First-principles data

With SCAN+rVV10, we obtain for ordered MgS0.5Se0.25Te0.25 (P4mm) a heat of formation of -1.38 eV atom⁻¹.
With LDA, we obtain for TiMoN (P31m) (remark: doubtful: it includes the strain energy of another functional's geometry) a heat of formation of -1.23 eV atom⁻¹.
Calculations on Cu2CdGeTe2Se2 (C2) with HSE06 yield a heat of formation of -0.38 eV atom⁻¹.
With HSE06, we obtain for Ti2N2O (Cmc21) a heat of formation of -1.97 eV atom⁻¹.
Calculations on ordered HgS0.5Se0.25Te0.25 (R3m) with PET-MAD-S 1.6 (machine-learned potential) yield a heat of formation of -0.20 eV atom⁻¹.
With r2SCAN, we obtain for WTaSi2 (P-6m2) a heat of formation of -0.14 eV atom⁻¹.
Calculations on Cs2TeBr4I2 (C2/m) with PBEsol (remark: doubtful: it relaxed to a cell whose proportions differ from the given one's by over 8%) yield a heat of formation of -1.18 eV atom⁻¹.
With r2SCAN+SOC, we obtain for InAl2 (R-3m) a heat of formation of 0.26 eV atom⁻¹.
With PBEsol, we obtain for ordered V2BSn0.5Ge0.5 (P-6m2) a heat of formation of -0.37 eV atom⁻¹.
With HSE06, we obtain for HfMoCN (P-6) (remark: doubtful: it includes the strain energy of another functional's geometry) a heat of formation of -0.48 eV atom⁻¹.
Calculations on La3In2 (Immm) with rMS-RPBEl (remark: doubtful: it includes the strain energy of another functional's geometry) yield a heat of formation of -0.49 eV atom⁻¹.
Calculations on WRh (Pmma) with RPA@r2SCAN (remark: doubtful: it includes the strain energy of another functional's geometry) yield a heat of formation of -0.16 eV atom⁻¹.
With SevenNet-l3i5 (machine-learned potential), we obtain for BaNiAs2 (Cmcm) a heat of formation of -0.73 eV atom⁻¹.
Calculations on Nb8Au (I4/mmm) with HSE06 yield a heat of formation of -0.07 eV atom⁻¹.
Calculations on Ag2BiGaO4 (P-3m1) with HSE06 yield a heat of formation of -0.79 eV atom⁻¹.
With LDA, we obtain for Hg2PCl2 (C2/m) a heat of formation of -0.55 eV atom⁻¹.
Calculations on Ca2MoSeO8 (I-4) with r2SCAN yield a heat of formation of -2.32 eV atom⁻¹.
Calculations on SrPtSn2Si (I4mm) with rev-vdW-DF2 yield a heat of formation of -0.51 eV atom⁻¹.
With PBEsol, we obtain for CsZnSbBr4Cl2 (C2) a heat of formation of -1.15 eV atom⁻¹.
Calculations on Ti2Ru3Sn (P-3m1) with r2SCAN yield a heat of formation of -0.72 eV atom⁻¹.
With HSE06, we obtain for Hf4ZnO2S (P-6m2) (remark: doubtful: it includes the strain energy of another functional's geometry) a heat of formation of -1.39 eV atom⁻¹.
With HSE06, we obtain for Rh7Ga (Fm-3m) a heat of formation of -0.26 eV atom⁻¹.
With PET-MAD-S 1.6 (machine-learned potential), we obtain for IrPdHf2 (Fm-3m) a heat of formation of -0.79 eV atom⁻¹.
Calculations on Ga2Al2N3As (Cmm2) with PBEsol yield a heat of formation of -0.57 eV atom⁻¹.